Relaxed structures from a DFT study of Si substituting for Al at the coincidence interface of Al-terminated θ-CuAl2(001) with N-terminated WC-type TaN(0001)

They can include metastable forms and reference structures, such as a clean host or a free molecule. Learned potentials proposed many of the starting structures, and made any amorphous part.

A slab (Al70Cu35N60Ta45), relaxed in r2SCAN with the first 48 atoms held:
210
Lattice="6.0007 6.0007 0 -12.0015 6.0007 0 0 0 35.67" pbc="T T F"
Ta 0.441 1.294 13.439
Ta 2.414 3.296 13.401
Ta -6.003 5.741 13.444
Ta -8.792 6.501 13.379
Ta -3.972 7.672 13.428
Ta -4.737 10.483 13.443
Ta -2.379 2.1 13.466
Ta -5.167 2.895 13.484
Ta -0.363 4.107 13.478
Ta -3.17 4.881 13.535
Ta 4.445 5.267 13.467
Ta 1.62 6.073 13.479
Ta -1.151 6.881 13.515
Ta -6.811 8.509 13.485
Ta -2.006 9.705 13.464
N 0.851 2.896 14.829
N -1.916 3.66 14.823
N -4.884 4.519 14.79
N -7.643 5.353 14.808
N 0.045 5.705 14.819
N -10.351 6.089 14.806
N -2.757 6.54 14.824
N -5.588 7.357 14.766
N 2.057 7.645 14.844
N -8.462 8.091 14.787
N -3.585 9.213 14.848
N -1.157 0.886 14.882
N 2.834 4.846 14.869
N -6.291 10.122 14.871
N -0.752 8.518 15.038
Al -6.489 4.3 15.822
Al -5.239 8.851 15.843
Al -0.708 2.571 15.868
Al 3.184 6.413 15.864
Al -8.789 6.513 15.942
Al -2.411 8.03 15.896
Al -5.866 11.696 15.854
Al 2.431 3.262 15.98
Cu -4.394 6.072 15.993
Al 0.871 7.958 16.275
Cu -2.256 4.601 16.615
Al 0.235 5.35 16.665
Al -6.303 6.619 17.544
Al -4.516 4.263 17.617
Cu -1.063 0.654 17.703
Cu -2.762 2.56 17.84
Cu -3.429 9.233 17.809
Cu -8.434 8.206 17.868
N -1.25 0.968 6.515
N 0.751 2.969 6.51
N -2.046 3.766 6.535
N -4.841 4.563 6.535
N 2.753 4.971 6.513
N -7.643 5.362 6.508
N -0.045 5.766 6.534
N -10.449 6.167 6.499
N -2.842 6.562 6.536
N -5.645 7.365 6.513
N 1.955 7.767 6.533
N -8.447 8.169 6.498
N -0.841 8.562 6.533
N -3.644 9.365 6.512
N -6.45 10.17 6.506
Ta 0.403 1.316 7.564
Ta -2.394 2.114 7.592
Ta -5.192 2.912 7.6
Ta 2.405 3.317 7.561
Ta -0.393 4.114 7.589
Ta -3.191 4.912 7.605
Ta 4.405 5.317 7.573
Ta -5.994 5.714 7.578
Ta 1.607 6.115 7.591
Ta -8.796 6.516 7.553
Ta -1.191 6.912 7.603
Ta -3.994 7.715 7.579
Ta -6.795 8.516 7.566
Ta -1.992 9.714 7.578
Ta -4.796 10.516 7.564
N -1.177 0.893 9.141
N 0.822 2.896 9.135
N 2.827 4.899 9.139
N -7.568 5.285 9.136
N -10.377 6.09 9.124
N -5.57 7.291 9.14
N -8.372 8.095 9.124
N -3.567 9.287 9.14
N -6.373 10.092 9.133
N -1.975 3.694 9.162
N -4.768 4.488 9.164
N 0.027 5.695 9.161
N -2.766 6.486 9.165
N 2.027 7.694 9.161
N -0.768 8.487 9.162
Ta 0.423 1.292 10.541
Ta 2.426 3.294 10.534
Ta -8.775 6.49 10.525
Ta -6.774 8.494 10.546
Ta -4.773 10.489 10.542
Ta -2.374 2.093 10.57
Ta -5.172 2.892 10.581
Ta -0.375 4.093 10.568
Ta -3.172 4.889 10.589
Ta 4.429 5.293 10.554
Ta -5.972 5.692 10.555
Ta 1.628 6.094 10.569
Ta -1.17 6.891 10.585
Ta -3.97 7.686 10.554
Ta -1.968 9.687 10.557
N -1.175 0.89 11.993
N 0.82 2.891 11.978
N -1.981 3.698 12.025
N -4.779 4.498 12.026
N 2.835 4.899 11.992
N -7.58 5.293 11.98
N 0.025 5.701 12.018
N -10.387 6.095 11.968
N -2.764 6.479 12.026
N -5.591 7.309 11.982
N 2.022 7.699 12.018
N -8.379 8.102 11.964
N -0.774 8.499 12.023
N -3.571 9.291 11.986
N -6.373 10.095 11.997
Cu -10.694 7.291 17.706
Cu 2.166 6.399 18.085
Cu -0.377 3.381 18.177
Cu -6.948 3.872 18.216
Cu -3.781 6.668 18.24
Cu -6.059 9.093 18.19
Al -8.81 5.536 18.511
Al 3.876 4.608 18.884
Al -2.324 4.715 19.231
Al -1.673 7.628 19.194
Al -5.5 11.43 19.339
Al 0.308 5.638 19.538
Al 1.755 2.92 19.623
Al -4.401 2.504 19.719
Al -1.493 1.473 19.807
Al -5.581 5.413 19.816
Al -7.326 7.415 19.903
Al -4.356 8.564 19.917
Cu -0.509 3.554 20.648
Cu 2.445 6.328 20.601
Cu -9.579 6.585 20.602
Cu -6.531 3.317 20.68
Cu -3.489 6.373 20.702
Cu -6.485 9.525 20.688
Al 0.435 1.456 21.843
Al -7.597 5.388 21.84
Al 4.469 5.461 21.791
Al -2.636 2.535 21.933
Al -1.472 5.521 21.918
Al -2.53 8.423 21.924
Al -4.432 10.427 21.893
Al -4.516 4.334 22.011
Al 1.515 4.446 21.985
Al -5.645 7.321 21.995
Al 0.443 7.359 21.971
Al -8.623 8.548 22.035
Cu -0.521 3.481 23.048
Cu -6.563 3.387 23.15
Cu -3.527 6.412 23.109
Cu 2.483 6.451 23.134
Cu -9.567 6.405 23.172
Cu -6.534 9.466 23.172
Al -5.807 11.679 23.941
Al -4.511 8.435 24.148
Al -1.617 1.6 24.171
Al -8.575 4.295 24.235
Al -2.607 4.355 24.208
Al 1.565 2.489 24.328
Al 3.418 4.441 24.306
Al -5.622 5.45 24.293
Al 0.5 5.452 24.306
Al -7.56 7.398 24.293
Al -4.556 2.416 24.373
Al -1.527 7.332 24.396
Cu -0.378 3.434 25.49
Cu -6.574 3.289 25.635
Cu -3.67 6.513 25.553
Al -9.861 6.08 25.754
Al -6.312 9.778 25.757
Al 2.648 6.578 26.021
Cu -2.5 2.841 26.341
Cu -5.936 7.334 26.283
Al -0.585 0.7 26.412
Cu 1.755 4.378 26.389
Cu 0.238 6.874 26.369
Cu -8.387 8.545 26.418
Al -1.739 5.31 26.532
Al -7.426 5.362 26.512
Al -4.528 4.383 26.599
Al -3.814 9.139 26.616
Cu 1.292 2.047 26.864
Cu -1.969 7.725 27.073
Al 4.008 4.826 27.67
Cu -4.296 2.233 27.942
Al -0.292 3.625 28.05
Al -3.883 6.605 28.102
Al -6.484 3.272 28.242
Al -5.216 10.783 28.199
Al -8.978 6.649 28.333
Al -6.733 8.535 28.426
Al 1.557 5.812 28.574
Al -2.134 1.443 28.681
Al -2.913 4.098 28.81
Al 2.327 3.187 28.884
Al -6.343 5.914 28.855
Al -1.037 6.334 28.917
Al 0.462 1.229 29.184

A slab (Al69Cu35N60SiTa45), relaxed in r2SCAN with the first 48 atoms held:
210
Lattice="6.0007 6.0007 0 -12.0015 6.0007 0 0 0 35.67" pbc="T T F"
Ta 0.441 1.294 13.439
Ta 2.414 3.296 13.401
Ta -6.003 5.741 13.444
Ta -8.792 6.501 13.379
Ta -3.972 7.672 13.428
Ta -4.737 10.483 13.443
Ta -2.379 2.1 13.466
Ta -5.167 2.895 13.484
Ta -0.363 4.107 13.478
Ta -3.17 4.881 13.535
Ta 4.445 5.267 13.467
Ta 1.62 6.073 13.479
Ta -1.151 6.881 13.515
Ta -6.811 8.509 13.485
Ta -2.006 9.705 13.464
N 0.851 2.896 14.829
N -1.916 3.66 14.823
N -4.884 4.519 14.79
N -7.643 5.353 14.808
N 0.045 5.705 14.819
N -10.351 6.089 14.806
N -2.757 6.54 14.824
N -5.588 7.357 14.766
N 2.057 7.645 14.844
N -8.462 8.091 14.787
N -3.585 9.213 14.848
N -1.157 0.886 14.882
N 2.834 4.846 14.869
N -6.291 10.122 14.871
N -0.752 8.518 15.038
Al -6.489 4.3 15.822
Al -5.239 8.851 15.843
Al -0.708 2.571 15.868
Al 3.184 6.413 15.864
Al -8.789 6.513 15.942
Al -2.411 8.03 15.896
Al -5.866 11.696 15.854
Al 2.431 3.262 15.98
Cu -4.394 6.072 15.993
Al 0.871 7.958 16.275
Cu -2.256 4.601 16.615
Al 0.235 5.35 16.665
Al -6.303 6.619 17.544
Al -4.516 4.263 17.617
Cu -1.063 0.654 17.703
Cu -2.762 2.56 17.84
Cu -3.429 9.233 17.809
Cu -8.434 8.206 17.868
N -1.25 0.968 6.515
N 0.751 2.969 6.51
N -2.046 3.766 6.535
N -4.841 4.563 6.535
N 2.753 4.971 6.513
N -7.643 5.362 6.508
N -0.045 5.766 6.534
N -10.449 6.167 6.499
N -2.842 6.562 6.536
N -5.645 7.365 6.512
N 1.956 7.767 6.533
N -8.447 8.169 6.498
N -0.841 8.562 6.533
N -3.644 9.365 6.512
N -6.45 10.17 6.506
Ta 0.403 1.316 7.564
Ta -2.394 2.114 7.592
Ta -5.192 2.912 7.6
Ta 2.405 3.318 7.561
Ta -0.393 4.114 7.589
Ta -3.191 4.912 7.605
Ta 4.405 5.317 7.573
Ta -5.994 5.714 7.578
Ta 1.607 6.115 7.591
Ta -8.796 6.516 7.553
Ta -1.191 6.912 7.602
Ta -3.994 7.715 7.578
Ta -6.795 8.516 7.566
Ta -1.992 9.714 7.578
Ta -4.796 10.515 7.564
N -1.177 0.893 9.141
N 0.822 2.896 9.135
N 2.827 4.899 9.139
N -7.568 5.285 9.136
N -10.377 6.09 9.124
N -5.57 7.291 9.14
N -8.372 8.095 9.124
N -3.567 9.287 9.14
N -6.373 10.092 9.134
N -1.975 3.694 9.162
N -4.768 4.488 9.163
N 0.027 5.695 9.161
N -2.766 6.486 9.165
N 2.027 7.694 9.161
N -0.768 8.487 9.162
Ta 0.423 1.292 10.541
Ta 2.426 3.294 10.534
Ta -8.775 6.49 10.525
Ta -6.774 8.494 10.546
Ta -4.773 10.489 10.542
Ta -2.374 2.093 10.57
Ta -5.172 2.892 10.581
Ta -0.375 4.093 10.568
Ta -3.172 4.889 10.588
Ta 4.429 5.293 10.554
Ta -5.971 5.692 10.555
Ta 1.628 6.094 10.569
Ta -1.17 6.891 10.585
Ta -3.97 7.686 10.554
Ta -1.968 9.687 10.557
N -1.175 0.89 11.993
N 0.82 2.891 11.978
N -1.98 3.698 12.025
N -4.779 4.498 12.026
N 2.835 4.899 11.992
N -7.58 5.293 11.98
N 0.025 5.701 12.019
N -10.387 6.095 11.968
N -2.763 6.479 12.026
N -5.59 7.309 11.982
N 2.022 7.7 12.018
N -8.379 8.103 11.964
N -0.774 8.499 12.023
N -3.571 9.291 11.986
N -6.373 10.096 11.997
Cu -10.682 7.278 17.732
Cu 2.153 6.401 18.079
Cu -0.388 3.384 18.169
Cu -6.931 3.858 18.209
Cu -3.797 6.681 18.245
Cu -6.068 9.098 18.196
Al -8.785 5.521 18.524
Al 3.867 4.612 18.901
Al -2.344 4.727 19.223
Al -1.688 7.642 19.207
Al -5.494 11.418 19.327
Al 0.287 5.639 19.519
Al 1.728 2.942 19.621
Al -4.437 2.515 19.688
Al -1.485 1.473 19.811
Al -5.58 5.44 19.806
Al -7.32 7.449 19.912
Al -4.375 8.592 19.925
Cu -0.542 3.567 20.637
Cu 2.421 6.343 20.587
Cu -9.597 6.613 20.571
Cu -6.545 3.353 20.664
Cu -3.5 6.399 20.708
Cu -6.497 9.55 20.724
Al -7.627 5.436 21.805
Al 4.482 5.505 21.817
Al 0.416 1.458 21.881
Al -2.674 2.544 21.903
Al -1.504 5.526 21.902
Al 0.394 7.4 21.939
Al -2.572 8.498 21.91
Al -4.489 10.48 21.928
Al -4.522 4.366 22.001
Al 1.472 4.438 21.965
Al -5.651 7.364 22.036
Al -8.627 8.548 22.041
Cu -0.572 3.483 23.046
Cu -6.587 3.464 23.108
Cu -3.55 6.456 23.107
Cu 2.396 6.464 23.109
Cu -9.599 6.47 23.159
Cu -6.541 9.469 23.24
Al -1.628 1.534 24.075
Al 3.377 4.423 24.117
Al -5.746 11.628 24.131
Al -8.633 4.436 24.174
Al -2.635 4.388 24.21
Al 0.331 5.493 24.188
Al -1.575 7.458 24.248
Al -4.601 2.482 24.32
Al -5.594 5.473 24.296
Al -7.574 7.38 24.326
Al -4.535 8.461 24.263
Al 1.473 2.48 24.358
Cu -0.566 3.443 25.525
Cu -6.658 3.373 25.579
Cu -3.546 6.476 25.566
Al 2.485 6.351 25.821
Al -6.574 9.7 25.971
Cu -2.827 2.689 26.181
Al -10.084 5.93 26.199
Cu -5.769 7.304 26.296
Al -0.785 0.942 26.424
Cu 2.836 4.069 26.48
Al -7.418 5.473 26.548
Al -3.158 9.163 26.46
Al -4.694 4.479 26.736
Si -2.073 4.993 26.74
Cu 0.318 5.44 26.671
Cu -8.299 7.767 26.729
Cu 1.247 2.257 26.846
Cu -1.493 7.334 26.832
Cu 0.967 7.9 27.054
Al -3.748 7.027 28.109
Al -0.54 3.366 28.171
Al -0.82 9.287 28.213
Al 4.542 5.034 28.291
Al -4.761 10.199 28.335
Al -2.727 1.663 28.512
Al 1.808 5.423 28.627
Al -6.574 8.25 28.585
Al 0.549 0.837 28.8
Al 2.71 2.908 28.839
Al -8.716 6.196 28.844
Al -0.928 6.056 28.916
Al -5.903 5.66 28.965
Al -3.126 4.336 29.085

A slab (Al69Cu35N60SiTa45), relaxed in r2SCAN with the first 48 atoms held:
210
Lattice="6.0007 6.0007 0 -12.0015 6.0007 0 0 0 35.67" pbc="T T F"
Ta 0.441 1.294 13.439
Ta 2.414 3.296 13.401
Ta -6.003 5.741 13.444
Ta -8.792 6.501 13.379
Ta -3.972 7.672 13.428
Ta -4.737 10.483 13.443
Ta -2.379 2.1 13.466
Ta -5.167 2.895 13.484
Ta -0.363 4.107 13.478
Ta -3.17 4.881 13.535
Ta 4.445 5.267 13.467
Ta 1.62 6.073 13.479
Ta -1.151 6.881 13.515
Ta -6.811 8.509 13.485
Ta -2.006 9.705 13.464
N 0.851 2.896 14.829
N -1.916 3.66 14.823
N -4.884 4.519 14.79
N -7.643 5.353 14.808
N 0.045 5.705 14.819
N -10.351 6.089 14.806
N -2.757 6.54 14.824
N -5.588 7.357 14.766
N 2.057 7.645 14.844
N -8.462 8.091 14.787
N -3.585 9.213 14.848
N -1.157 0.886 14.882
N 2.834 4.846 14.869
N -6.291 10.122 14.871
N -0.752 8.518 15.038
Al -6.489 4.3 15.822
Al -5.239 8.851 15.843
Al -0.708 2.571 15.868
Al 3.184 6.413 15.864
Al -8.789 6.513 15.942
Al -2.411 8.03 15.896
Al -5.866 11.696 15.854
Al 2.431 3.262 15.98
Cu -4.394 6.072 15.993
Al 0.871 7.958 16.275
Cu -2.256 4.601 16.615
Al 0.235 5.35 16.665
Al -6.303 6.619 17.544
Al -4.516 4.263 17.617
Cu -1.063 0.654 17.703
Cu -2.762 2.56 17.84
Cu -3.429 9.233 17.809
Cu -8.434 8.206 17.868
N -1.25 0.968 6.515
N 0.751 2.969 6.51
N -2.046 3.766 6.535
N -4.841 4.563 6.535
N 2.753 4.971 6.513
N -7.643 5.363 6.508
N -0.045 5.766 6.534
N -10.449 6.167 6.498
N -2.842 6.563 6.536
N -5.645 7.365 6.512
N 1.955 7.767 6.533
N -8.447 8.169 6.498
N -0.841 8.562 6.533
N -3.644 9.365 6.512
N -6.45 10.17 6.506
Ta 0.403 1.316 7.564
Ta -2.394 2.114 7.592
Ta -5.192 2.912 7.6
Ta 2.404 3.318 7.561
Ta -0.394 4.114 7.589
Ta -3.191 4.912 7.605
Ta 4.404 5.317 7.573
Ta -5.994 5.714 7.578
Ta 1.607 6.115 7.591
Ta -8.796 6.516 7.553
Ta -1.191 6.912 7.602
Ta -3.994 7.715 7.578
Ta -6.795 8.516 7.566
Ta -1.993 9.714 7.578
Ta -4.796 10.516 7.564
N -1.177 0.893 9.141
N 0.822 2.896 9.135
N 2.827 4.899 9.139
N -7.568 5.285 9.136
N -10.377 6.09 9.124
N -5.571 7.291 9.14
N -8.372 8.095 9.124
N -3.567 9.287 9.14
N -6.373 10.092 9.133
N -1.975 3.694 9.162
N -4.768 4.488 9.163
N 0.027 5.695 9.161
N -2.766 6.486 9.165
N 2.027 7.694 9.161
N -0.768 8.487 9.162
Ta 0.423 1.292 10.541
Ta 2.426 3.294 10.534
Ta -8.775 6.49 10.524
Ta -6.774 8.494 10.546
Ta -4.773 10.489 10.542
Ta -2.374 2.093 10.571
Ta -5.172 2.892 10.581
Ta -0.375 4.094 10.568
Ta -3.172 4.889 10.588
Ta 4.429 5.293 10.554
Ta -5.972 5.692 10.555
Ta 1.628 6.094 10.569
Ta -1.17 6.891 10.585
Ta -3.97 7.686 10.554
Ta -1.968 9.687 10.557
N -1.175 0.89 11.993
N 0.82 2.891 11.978
N -1.98 3.698 12.025
N -4.778 4.498 12.026
N 2.834 4.899 11.992
N -7.58 5.293 11.98
N 0.025 5.701 12.019
N -10.387 6.095 11.968
N -2.764 6.479 12.026
N -5.591 7.309 11.982
N 2.022 7.699 12.018
N -8.379 8.103 11.964
N -0.774 8.499 12.023
N -3.571 9.29 11.986
N -6.373 10.096 11.997
Cu -10.685 7.28 17.689
Cu 2.182 6.396 18.104
Cu -0.377 3.379 18.156
Cu -6.935 3.869 18.225
Cu -3.783 6.686 18.239
Cu -6.059 9.1 18.208
Al -8.801 5.531 18.513
Al 3.869 4.599 18.924
Al -2.32 4.749 19.206
Al -1.67 7.64 19.204
Al -5.505 11.447 19.35
Al 0.31 5.62 19.524
Al 1.726 2.902 19.619
Al -1.546 1.467 19.811
Al -4.358 2.527 19.756
Al -5.559 5.412 19.817
Al -7.312 7.439 19.907
Al -4.356 8.586 19.933
Cu -0.558 3.553 20.616
Cu 2.422 6.312 20.643
Cu -9.576 6.587 20.587
Cu -6.503 3.313 20.694
Cu -3.487 6.389 20.717
Cu -6.483 9.547 20.734
Al 0.407 1.444 21.79
Al -7.606 5.393 21.784
Al -1.488 5.507 21.905
Al 4.48 5.491 21.879
Al -2.538 8.475 21.93
Al -4.448 10.479 21.934
Al -2.647 2.451 22.024
Al -4.489 4.335 22.032
Al 1.451 4.433 21.962
Al -5.621 7.314 22.015
Al 0.426 7.361 22.001
Al -8.613 8.571 22.014
Cu -0.606 3.466 23.051
Cu -3.519 6.405 23.123
Cu -6.569 3.455 23.154
Cu 2.447 6.405 23.207
Cu -9.552 6.485 23.154
Cu -6.496 9.475 23.205
Al 1.376 2.565 24.097
Al -5.697 11.67 24.142
Al -8.532 4.484 24.24
Al -4.395 8.445 24.154
Al -1.521 1.506 24.293
Al -4.602 2.486 24.325
Al 3.411 4.34 24.287
Al -2.578 4.397 24.258
Al 0.365 5.412 24.256
Al -7.442 7.361 24.296
Al -1.524 7.419 24.299
Al -5.572 5.454 24.378
Cu -3.514 6.416 25.566
Cu -6.657 3.439 25.658
Cu -0.496 3.404 25.674
Al -9.69 6.611 25.663
Al -6.361 9.491 25.65
Al 2.477 6.341 25.799
Cu -2.906 2.768 26.087
Cu 1.977 3.526 26.325
Cu -5.664 7.283 26.411
Al -3.26 9.148 26.464
Cu 0.322 5.548 26.744
Al -7.486 5.541 26.773
Cu -1.527 7.358 26.803
Cu -8.05 8.077 26.834
Al -4.734 4.509 26.893
Si -5.526 11.464 26.993
Al -2.061 4.908 27.072
Cu 4.109 4.882 27.052
Cu 0.922 7.937 27.116
Al -1.224 1.38 27.315
Al -3.721 6.996 28.046
Al -10.375 7.455 28.172
Al 0.194 3.66 28.322
Al -5.89 9.066 28.339
Al -0.961 9.264 28.33
Al 2.229 6.014 28.488
Al -3.199 2.709 28.666
Al -3.593 10.729 28.659
Al 3.169 3.494 28.893
Al -0.679 6.391 28.981
Al -5.724 5.566 29.239
Al -7.933 6.97 29.223
Al -3.007 5.076 29.726

A slab (Al70Cu35N60Ta45), relaxed in r2SCAN with the first 48 atoms held:
210
Lattice="6.0007 6.0007 0 -12.0015 6.0007 0 0 0 35.67" pbc="T T F"
Ta 0.441 1.294 13.439
Ta 2.414 3.296 13.401
Ta -6.003 5.741 13.444
Ta -8.792 6.501 13.379
Ta -3.972 7.672 13.428
Ta -4.737 10.483 13.443
Ta -2.379 2.1 13.466
Ta -5.167 2.895 13.484
Ta -0.363 4.107 13.478
Ta -3.17 4.881 13.535
Ta 4.445 5.267 13.467
Ta 1.62 6.073 13.479
Ta -1.151 6.881 13.515
Ta -6.811 8.509 13.485
Ta -2.006 9.705 13.464
N 0.851 2.896 14.829
N -1.916 3.66 14.823
N -4.884 4.519 14.79
N -7.643 5.353 14.808
N 0.045 5.705 14.819
N -10.351 6.089 14.806
N -2.757 6.54 14.824
N -5.588 7.357 14.766
N 2.057 7.645 14.844
N -8.462 8.091 14.787
N -3.585 9.213 14.848
N -1.157 0.886 14.882
N 2.834 4.846 14.869
N -6.291 10.122 14.871
N -0.752 8.518 15.038
Al -6.489 4.3 15.822
Al -5.239 8.851 15.843
Al -0.708 2.571 15.868
Al 3.184 6.413 15.864
Al -8.789 6.513 15.942
Al -2.411 8.03 15.896
Al -5.866 11.696 15.854
Al 2.431 3.262 15.98
Cu -4.394 6.072 15.993
Al 0.871 7.958 16.275
Cu -2.256 4.601 16.615
Al 0.235 5.35 16.665
Al -6.303 6.619 17.544
Al -4.516 4.263 17.617
Cu -1.063 0.654 17.703
Cu -2.762 2.56 17.84
Cu -3.429 9.233 17.809
Cu -8.434 8.206 17.868
N -1.25 0.968 6.515
N 0.751 2.969 6.51
N -2.046 3.766 6.535
N -4.841 4.563 6.535
N 2.753 4.971 6.513
N -7.643 5.363 6.508
N -0.045 5.766 6.534
N -10.449 6.167 6.499
N -2.842 6.563 6.536
N -5.645 7.365 6.512
N 1.955 7.767 6.533
N -8.447 8.169 6.498
N -0.841 8.562 6.533
N -3.644 9.365 6.512
N -6.45 10.17 6.506
Ta 0.403 1.316 7.564
Ta -2.394 2.114 7.592
Ta -5.192 2.912 7.6
Ta 2.405 3.318 7.561
Ta -0.393 4.114 7.589
Ta -3.191 4.912 7.605
Ta 4.405 5.317 7.573
Ta -5.994 5.714 7.578
Ta 1.607 6.115 7.591
Ta -8.796 6.516 7.553
Ta -1.191 6.912 7.602
Ta -3.994 7.715 7.578
Ta -6.795 8.516 7.566
Ta -1.993 9.714 7.578
Ta -4.796 10.516 7.564
N -1.177 0.893 9.141
N 0.822 2.896 9.135
N 2.827 4.899 9.139
N -7.568 5.285 9.136
N -10.377 6.09 9.124
N -5.571 7.291 9.14
N -8.372 8.095 9.124
N -3.567 9.287 9.14
N -6.373 10.092 9.133
N -1.975 3.694 9.162
N -4.768 4.488 9.163
N 0.027 5.695 9.161
N -2.766 6.486 9.165
N 2.027 7.694 9.161
N -0.768 8.487 9.162
Ta 0.423 1.292 10.541
Ta 2.426 3.295 10.534
Ta -8.775 6.49 10.524
Ta -6.774 8.494 10.546
Ta -4.773 10.489 10.542
Ta -2.374 2.093 10.571
Ta -5.172 2.892 10.581
Ta -0.375 4.094 10.568
Ta -3.172 4.889 10.588
Ta 4.429 5.293 10.554
Ta -5.972 5.692 10.555
Ta 1.628 6.094 10.569
Ta -1.17 6.891 10.585
Ta -3.97 7.686 10.554
Ta -1.968 9.687 10.557
N -1.175 0.89 11.993
N 0.82 2.891 11.978
N -1.98 3.698 12.025
N -4.778 4.498 12.026
N 2.835 4.899 11.992
N -7.58 5.293 11.98
N 0.025 5.7 12.019
N -10.387 6.095 11.968
N -2.763 6.479 12.026
N -5.591 7.309 11.982
N 2.022 7.699 12.018
N -8.379 8.103 11.964
N -0.774 8.499 12.023
N -3.571 9.291 11.986
N -6.373 10.096 11.997
Cu -10.683 7.277 17.711
Cu 2.177 6.396 18.105
Cu -0.377 3.373 18.173
Cu -6.937 3.87 18.218
Cu -3.772 6.677 18.234
Cu -6.062 9.095 18.195
Al -8.798 5.527 18.506
Al 3.87 4.601 18.906
Al -2.312 4.737 19.211
Al -1.661 7.632 19.19
Al -5.505 11.427 19.33
Al 0.317 5.607 19.54
Al 1.728 2.918 19.628
Al -1.532 1.47 19.815
Al -4.322 2.525 19.769
Al -5.546 5.413 19.809
Al -7.304 7.432 19.896
Al -4.37 8.554 19.919
Cu 2.43 6.304 20.643
Cu -9.588 6.594 20.566
Cu -6.482 3.302 20.662
Cu -0.545 3.542 20.656
Cu -3.473 6.377 20.709
Cu -6.49 9.537 20.705
Al -7.609 5.373 21.702
Al 0.416 1.445 21.833
Al 4.479 5.476 21.833
Al -1.481 5.49 21.934
Al -2.522 8.453 21.898
Al -4.465 10.454 21.893
Al -2.62 2.458 22.04
Al -4.466 4.339 22.021
Al 1.465 4.412 21.995
Al -5.642 7.295 22.012
Al 0.437 7.349 21.98
Al -8.625 8.536 22.012
Cu -6.532 3.436 23.114
Cu -0.572 3.438 23.111
Cu -9.568 6.44 23.126
Cu -3.523 6.414 23.117
Cu 2.455 6.419 23.201
Cu -6.528 9.451 23.179
Al -5.793 11.663 24.039
Al -8.528 4.384 24.07
Al 3.374 4.331 24.222
Al -4.465 8.433 24.165
Al 1.394 2.44 24.296
Al -4.59 2.498 24.306
Al -2.564 4.416 24.282
Al 0.426 5.35 24.282
Al -7.522 7.366 24.297
Al -1.49 7.381 24.269
Al -1.549 1.54 24.361
Al -5.602 5.482 24.362
Cu -6.664 3.469 25.612
Al -9.736 6.153 25.638
Cu -3.561 6.466 25.557
Al -6.417 9.58 25.681
Cu -0.506 3.379 25.804
Al 2.469 6.41 25.819
Cu -2.977 2.839 26.132
Cu 1.945 3.987 26.257
Cu -5.746 7.305 26.356
Al -3.261 9.371 26.368
Cu -8.34 8.1 26.619
Cu 0.195 5.69 26.698
Cu -1.591 7.447 26.724
Al -7.479 5.554 26.789
Al -4.81 4.629 26.943
Al -2.155 5.016 27.059
Cu 4.084 4.888 27.249
Cu 0.852 8.027 27.154
Al 1.175 1.857 27.271
Al -1.431 1.39 27.49
Al -5.476 11.292 27.53
Al -3.71 7.367 28.071
Al -0.957 9.309 28.344
Al -6.429 8.812 28.356
Al -0.025 3.886 28.487
Al 2.066 6.042 28.502
Al -3.331 2.816 28.725
Al 2.757 3.4 28.803
Al -3.359 10.318 28.902
Al -5.897 6.104 29.023
Al -0.82 6.529 28.959
Al -8.487 6.889 29.031
Al -3.267 5.239 29.612
